{"compound": "Sb impurity occupying Si site 1 in layer 4 of an amorphous Ti0.50(Si,Ge)0.50 contact to Si0.5Ge0.5 (2 Ge and 2 Si neighbors, wide sample 3)", "method": "r2SCAN (VASP, relaxed)", "segregation energy ΔE_seg vs. bulk [eV]": -0.788, "change in n-type Schottky barrier height [eV]": -0.274, "ΔV on dopant incorporation [Å3]": 8.61}
{"compound": "oxygen on a monolayer of Al on Ir on Re(0001) at +6% strain", "method": "PET-MAD (a learned potential)", "oxygen adsorption energy (θ = 1/4 ML) [eV]": -5.09, "differential O adsorption energy from 1/4 to 1/2 ML [eV]": -5.89, "adsorption energy of oxygen on increasing the coverage from 1/2 to 1 ML [eV]": -6.60, "out-of-plane O vibration frequency at 1/4 monolayer [cm^-1]": 451}
{"compound": "the insertion of AlF into H3Ge-Cl", "method": "OrbMol (a learned potential, on PBE0 structures)", "entrance-channel well depth [kJ/mol]": 18.45, "ΔE_r [kJ/mol]": -156.46}
{"compound": "S dopant occupying Si site 1 in plane 1 of an amorphous Ti0.33Si0.67 contact to Si (2 Ti and 3 Si nearest neighbors, sample 1)", "method": "a tunnelling model on r2SCAN (our DFT code, unrelaxed)", "base-10 logarithm of the contact resistivity in Ω·cm²": -9.32}
{"compound": "In substituting for Si in plane 2 (site 1, 4 Si neighbors) at the a-Ti0.50Si0.50/Si interface, sample 15", "method": "r2SCAN (VASP, relaxed, spin orbit: False)", "segregation energy ΔE_seg vs. bulk [eV]": -0.588, "change in n-type Schottky barrier height [eV]": 0.0995, "ΔV on dopant incorporation [Å3]": 5.92}
{"compound": "Σ17(530) molybdenum grain boundary with carbon segregated to interstitial site 1", "method": "DFT-r2SCAN", "segregation energy normalised per defect [eV]": -2.24, "E_GB [J/m^2]": 0.827, "GB expansion e_GB [Å]": 0.308, "specific resistance AR [fΩ m²]": 0.8069}
{"compound": "In dopant occupying Si site 2 in plane 1 of an amorphous Co0.50Si0.50 contact to Si (3 Co and 4 Si nearest neighbors, sample 1)", "method": "r2SCAN (VASP, relaxed)", "segregation energy ΔE_seg vs. bulk [eV]": -0.822, "change in n-type Schottky barrier height [eV]": -0.021, "ΔV on dopant incorporation [Å3]": 5.04}
{"compound": "3-fold supercell of the Σ3(111) copper grain boundary with oxygen in interstice 3 and the host atoms at the spacious site and the tight site removed", "method": "r2SCAN (our DFT code, relaxing)", "segregation energy normalised per defect [eV]": -0.548, "E_GB [J/m^2]": 0.681, "GB expansion e_GB [Å]": 1.45, "specific resistance AR [fΩ m²]": 1.893}
{"compound": "oxygen on the (110) face of tungsten subjected to +2% strain", "method": "HSE06 (our DFT code)", "oxygen adsorption energy (θ = 1/4 ML) [eV]": -4.25, "differential O adsorption energy from 1/4 to 1/2 ML [eV]": -4.20, "Φ(1/4 ML) − Φ(clean) [eV]": -0.02}
{"compound": "P hopping along Si³⁺-O-Si⁴⁺ at a Si(110)/SiO2 interface, model A (across 19: Si-O-Si 143°) at +4.4% strain", "method": "DFT-HSE06", "site energy difference (final site minus initial site) [eV]": 0.044, "activation barrier E_a for the diffusion jump [eV]": 1.11}
{"compound": "interstitial B in the amorphous film of an a-Ti0.50(Si,Ge)0.50/Si0.5Ge0.5 contact (site 1, 1 Ti, 1 Ge and 2 Si neighbors, sample 14)", "method": "r2SCAN (VASP, relaxed)", "segregation energy ΔE_seg vs. bulk [eV]": 0.804, "change in n-type Schottky barrier height [eV]": 0.0743, "ΔV on dopant incorporation [Å3]": 5.57}
{"compound": "second structural variant of the Σ9(114) boundary in cobalt with one carbon atom in interstice 1 and another in interstice 3", "method": "DFT-r2SCAN", "segregation energy normalised per defect [eV]": -0.797, "E_GB [J/m^2]": 0.193, "GB expansion e_GB [Å]": 0.328, "specific resistance AR [fΩ m²]": 0.9262}
{"compound": "Sn for Si in plane 2 (site 1, with 4 Si as neighbours) at a contact of amorphous Pt0.50Si0.50 on Si, sample 2", "method": "HSE06+SOC", "segregation energy ΔE_seg vs. bulk [eV]": -0.0417, "change in n-type Schottky barrier height [eV]": -0.114}
{"compound": "(10-14) grain boundary in Ru, second form, with C in hole 1 and C in hole 3 and C for its tight atom", "method": "PET-MAD (a learned potential)", "segregation energy normalised per defect [eV]": -0.743, "E_GB [J/m^2]": 0.311, "GB expansion e_GB [Å]": 0.651}
{"compound": "As migration along the Ge–NH–Si⁴⁺ path at the Si(111)/SiO2 interface under -5.0% strain (Ge replacing Si³⁺, NH replacing O, model A, across 33, Si–O–Si angle 149°)", "method": "HSE06 (CP2K, on a learned potential's structure, spin orbit: False)", "defect formation energy E_form, taking the atom in crystalline silicon as the reference [eV]": 2.09, "site energy difference (final site minus initial site) [eV]": 1.58}
{"compound": "oxygen adsorbed on Pt(111) after dosing 30 L O2 at 400 K", "method": "kinetic Monte Carlo on BEEF-vdW (VASP)", "surface coverage of O atoms [ML]": 0.005}
{"compound": "In for Ge in plane 4 (site 5, with 3 Ge and 1 Si as neighbours) at a contact of amorphous Ti0.50(Si,Ge)0.50 on Si0.5Ge0.5, wide sample 6", "method": "a tunnelling model on r2SCAN (VASP, relaxed, spin orbit: False)", "base-10 logarithm of the contact resistivity in Ω·cm²": -9.30}
{"compound": "Na hopping along O-Sb(for Si⁴⁺)-O in amorphous SiO2, model D (around 17: Si-O-Si 116° and 177°)", "method": "PET-MAD (a learned potential)", "defect formation energy E_form, taking the atom in crystalline silicon as the reference [eV]": -5.30, "site energy difference (final site minus initial site) [eV]": 0.124}
{"compound": "CH2O leaving F3Si-OCH2F", "method": "OrbMol (a learned potential, on PBE0 structures)", "barrier height [eV]": 1.409, "reaction energy [eV]": 0.104}
{"compound": "a (11-21) grain boundary in Ru with O in hole 1 and S in hole 2", "method": "LDA (CP2K, on a learned potential's structure)", "specific resistance AR [fΩ m²]": 1.147}
{"compound": "Σ19(116) grain boundary in W with Cl in hole 1 and Cl in hole 2 and its roomy atom taken out", "method": "PET-MAD (a learned potential)", "segregation energy normalised per defect [eV]": -3.11, "E_GB [J/m^2]": -0.745, "GB expansion e_GB [Å]": 1.22}
{"compound": "oxygen on the (0001) face of ruthenium subjected to +10% strain", "method": "r2SCAN (our DFT code)", "oxygen adsorption energy (θ = 1/4 ML) [eV]": -3.35, "out-of-plane O vibration frequency at 1/4 monolayer [cm^-1]": 364}
{"compound": "oxygen adsorbed on Au(111) after dosing 3 L O2 at 350 K", "method": "kinetic Monte Carlo on PET-MAD (a learned potential)", "surface coverage of O atoms [ML]": 0.00}
{"compound": "B substituting for Si in plane 4 (site 1, 4 Si neighbors) at the a-Ti0.50Si0.50/Si interface, sample 26", "method": "HSE06+SOC", "segregation energy ΔE_seg vs. bulk [eV]": -1.00, "change in n-type Schottky barrier height [eV]": 0.657}
{"compound": "As_Ge in the film at the a-Ti0.50(Si,Ge)0.50/Si0.5Ge0.5 interface (wide sample 6, site 24, coordinated by 7 Ti)", "method": "a tunnelling model on r2SCAN (VASP, relaxed)", "base-10 logarithm of the contact resistivity in Ω·cm²": -8.86}
{"compound": "Ru (10-12) grain boundary with C at interstitial site 2 and substitutional S at the tight site", "method": "DFT-r2SCAN", "segregation energy normalised per defect [eV]": -1.13, "GB expansion e_GB [Å]": 1.00, "specific resistance AR [fΩ m²]": 0.7349}
{"compound": "Al substituting for Si in plane 3 (site 1, 4 Si neighbors) at the a-Ti0.50Si0.50/Si interface, sample 17", "method": "PET-MAD (a learned potential, unrelaxed)", "segregation energy ΔE_seg vs. bulk [eV]": 0.114}
{"compound": "a Σ3 twist (110) grain boundary in Cu with its roomy atom taken out", "method": "r2SCAN (our DFT code, on a learned potential's structure, coarse mesh)", "segregation energy normalised per defect [eV]": -0.151, "E_GB [J/m^2]": 1.48}
{"compound": "Ru GB (11-21) with interstitial impurities (F at site 1, C at site 3)", "method": "PET-MAD (a learned potential)", "segregation energy normalised per defect [eV]": -0.526, "GB expansion e_GB [Å]": 0.963}
{"compound": "Ru(11-24) GB with O_i at site 1 and O_Ru at both the large-volume and small-volume sites", "method": "PET-MAD (a learned potential)", "segregation energy normalised per defect [eV]": -0.993, "E_GB [J/m^2]": 0.219, "GB expansion e_GB [Å]": 1.17}
{"compound": "O_ads on Au(111) covered with one monolayer of Pt (strain = -3%)", "method": "PET-MAD (a learned potential)", "oxygen adsorption energy (θ = 1/4 ML) [eV]": -2.22, "differential O adsorption energy from 1/4 to 1/2 ML [eV]": -1.42, "adsorption energy of oxygen on increasing the coverage from 1/2 to 1 ML [eV]": -0.107, "out-of-plane O vibration frequency at 1/4 monolayer [cm^-1]": 423}
{"compound": "oxygen adsorbed on a single atomic layer of rhodium on ruthenium (0001) after a dose of 30 langmuir of O2 at 200 kelvin", "method": "the mean of r2SCAN and BEEF-vdW", "adsorption energy E_ads of the final O adatoms [eV]": -1.68, "integral adsorption energy per O atom [eV]": -1.75}